First-principles data

interstitial N at the coincidence interface of B20 CoSi(001) with two sheets of graphene, most stable interstitial site, one solute atom per 0.77 nm², matched at 4:15 surface cells, rotated by 15°, graphene strained by 0.8% and -3%
functional: r²SCAN+rVV10
remark: not checked against measurements; an idealized interface, with no sites tried inside the graphene; r2SCAN probably overstates its magnetism; may not be fully relaxed; the host has moments that may be an artifact; the interface was relaxed in a higher electronic state
segregation energy, E_seg, with the solute at an interstitial site in bulk CoSi as reference (negative for attraction): -3.04 eV